First-principles data

Calculations on a free-standing (001) film of 10 cation layers cut from rutile (P42/mnm) TiO2 (2×2 cell, with 4 × (O replaced by NH) on each face per 84 Å² cell) with LDA on r2SCAN+rVV10 geometries (remark: not checked against measurements; these methods wrongly put other TiO2 phases below rutile) yield an energy relative to the bulk rutile (P42/mnm) phase and free NH3 and H2O at 0 K of 608.1 meV per cation. With r2SCAN+rVV10, we obtain for pseudomorphic Cu on graphene (3 monolayers) an E_vac − EF of 5.05 eV, a d_min(first layer–C_sub) of 3.33 angstrom, a q_Bader per atom (first layer) of -0.02 e, an absolute Hirshfeld spin moment per atom of the top layer of 0.00 μB and a d-band center (εd) of the topmost layer relative to EF of -2.72 eV. Calculations on the reaction Al(CH3CH(CH3)O)I* → Al(CH3CH(CH3)O)* + I* on Al-terminated γ-TiAl(110) with rev-vdW-DF2 yield an Al–I distance in the transition state, breaking bond of 3.64 angstrom, an absolute value of the transition-state imaginary frequency, frozen slab of 20 cm-1, a net atomic Bader charges summed over the adsorbate in the transition state of -1.33 e and a ZPE correction to Ea,fwd of -0.01 eV. Calculations on gaseous MoH2F4 (name: tetrafluorodihydridomolybdenum) with ωB97M-V//ωB97X-D3(BJ) yield a F 2p contribution to the hole orbital after ionisation without geometry relaxation of 36 %, a Mo 4d contribution to the hole orbital after ionisation without geometry relaxation of 32 %, a H 1s contribution to the hole orbital after ionisation without geometry relaxation of 28 % and an RMS radius of the orbital vacated by vertical ionization of 1.6 angstrom. With HSE06 on r2SCAN geometries, we obtain for an O atom (bonded to 1 In, 2 Ga and 1 Zn; 3.33 Å from the defect) at interstitial H (charge -1; as a hydroxyl; nearest metals Ga at 2.4 Å, In at 2.5 Å, In at 2.8 Å, In at 3.2 Å and Zn at 3.3 Å) in a-InGaZnO4 cooled at a rate of 3 × 10¹² K/s (remark: such values missed their lab check; a learned potential made the glass; it may ionize in a larger cell; metals trap two of the electrons, and in HSE06 such forms are almost never as stable as charge +1; includes a lasting rearrangement of the glass) a C_Q (e²qQ/h) of ¹⁷O of -1.50 MHz. Calculations on the formation of MoNCl2* and HCl* from MoNCl3* and H* on the (001) facet of β-Mo2N terminated by both molybdenum and nitrogen with harmonic transition-state theory on optB88-vdW//rev-vdW-DF2 (remark: the same calculation in rev-vdW-DF2 missed its lab check on barriers; the program warned about an electronic state; only an estimate, as no saddle converged) yield a log10 of the forward rate constant in s⁻¹ at 200 °C, per site at unit coverages of -10.5, a log10 of the forward rate constant in s⁻¹ at 300 °C, per site at unit coverages of -6.2, a log10 of the forward rate constant in s⁻¹ at 400 °C, per site at unit coverages of -3.3 and a log10 of the reverse rate constant in s⁻¹ at 300 °C, per site at unit coverages of 10.9. With B2GP-PLYP-D3(BJ)//ωB97X-D3(BJ), we obtain for gaseous ZrCp2Me (name: bis(cyclopentadienyl)(methyl)zirconium) (remark: not checked against measurements; a ground state's spin is unsure) an adiabatic electron affinity of 0.27 eV and a VDE of the anion of 0.30 eV. With rev-vdW-DF2, we obtain for the reaction (Cp)* → cyclo[CCHCHCHCH]* + H* on Si-terminated C49-TiSi2(021) (axes a < c < b) (remark: not checked against measurements) a reaction energy with each species adsorbed separately of -0.24 eV. With rev-vdW-DF2//r2SCAN+rVV10, we obtain for the etch step (*Ge)2SiCl2 + HCl(g) → (*Ge)SiCl3 + *GeH (HCl breaking the Si-Ge back bond; once the site has reacted with 1 Cl2) on Cl/Si0.5Ge0.5(100)-(2×1) at a coverage of one Cl on each dimer atom (reacting Si: initial d(Si-Cl) = 2.03, 2.09 Å, d(Si-Ge) = 2.37, 2.43 Å, 2.37 Å bond broken, 1.22 nm² supercell) (remark: not checked against measurements; includes the strain of a crowded layer; one random arrangement of the alloy; other bonds change too) an energy of reaction (infinitely separated reactants to product) of -0.04 eV. With r2SCAN+rVV10, we obtain for the removal of one surface atom as SiH3(g) on H-terminated Si(110) (one H per top Si atom) with 9.6 H per nm² additionally adsorbed (surface unit cell of 1.25 nm²) (remark: not checked against measurements; a rebuilt layer, which a real surface needn't reach; an upper bound) a lowest removal energy found among the sites, with any ligands supplied by the surface of 3.20 eV. Calculations on a free-standing (10-10) film of 6 cation layers cut from wurtzite (P63mc) AlN (2×1 cell, with 2 NH3 taken up on each face per 31 Å² cell) with r2SCAN+rVV10 (remark: not checked against measurements) yield a percent change in the distance between cation planes 1 and 2 with respect to the bulk (counting inward from each surface and averaging the two) of 0.4 %, a percent change in the distance between cation planes 2 and 3 with respect to the bulk (counting inward from each surface and averaging the two) of 0.1 % and a percent change in the distance between cation planes 3 and 4 with respect to the bulk (counting inward from each surface and averaging the two) of 0.0 %. Calculations on the gas-phase dissociation ZnMe(tBu)⁻ → Zn(tBu) + CH3⁻ with ωB97M-V//ωB97X-D3(BJ) (remark: not checked against measurements; more diffuse functions might bind the anion more; the ion is at best metastable) yield a dissociation energy D_0 of 2.53 eV. With ωB97M-V/SMD//B3LYP-D4 with no outer waters, we obtain for the neutral complex [Hf(H2PO2)(OH)3(H2O)2] in water (distorted octahedral, singlet, ligand bound by 1 O; ligand, in any protonation state: hypophosphite) an ε_HOMO of -10.625 eV, a lowest unoccupied MO energy (orbital may be spatially diffuse) of 0.668 eV, a continuum solvation energy of -170.5 kJ mol⁻¹ and a dipole moment of 10.33 D. Calculations on bilayer Ga2S3 in the α-In2Se3 structure with oppositely polarized layers (tetrahedral sides inward, AcBbA BcCaB stacking) (sites labeled bottom to top, uppercase for anions and lowercase for cations) with HSE06 on r2SCAN+rVV10 geometries (remark: not checked against measurements) yield a ⟨φ⟩_top − ⟨φ⟩_bottom (layer averages of the electrostatic potential at the atoms) of -2.7 mV. Calculations on [Hg(NH3)(H2O)5]2+ (solvent: water) (distorted octahedral, S = 0) with B3LYP-D4/C-PCM with no outer waters yield a distance from the most positive H to its bonded O atom of 0.973 angstrom, a zero-point energy of 409.2 kJ mol⁻¹ and a number of atoms coordinated to Hg of 6. Calculations on the gas-phase reaction InMe(OMe)2 → In(OMe)2 + Me with a collision-limit estimate on r2SCAN-D4//PBE0-D3(BJ) (remark: not checked against measurements) yield a log10 of the upper-bound first-order rate constant (s⁻¹) in the high-pressure limit at 200 °C of -7.2, a log10 of the upper-bound first-order rate constant (s⁻¹) in the high-pressure limit at 300 °C of -2.9 and a log10 of the upper-bound first-order rate constant (s⁻¹) in the high-pressure limit at 400 °C of 0.1.